Calculated properties

perovskite SrTiO3:La,Al (3 La_Sr + 3 Al_Ti per 8 f.u.), one quasi-random cell, stress-free by DFT-LDA (remark: not checked against measurements) -> E_form from 0.625 perovskite-type SrTiO3 and 0.375 perovskite-type LaAlO3 29.0 meV per formula unit